Compound; Space group; Theory; Volume [Å³ per atom]
ScMo5; P4/mmm; r2SCAN+D3(BJ)-ATM; 16.3
Hf2TiAg; P4/mmm; DFT-r2SCAN; 19.5